compound; space group; theory; remark; hole mass (harmonic mean over directions) [m_e]
monoclinic HgSb₂Se₂Cl₂; C2/m; r²SCAN; doubtful; 0.423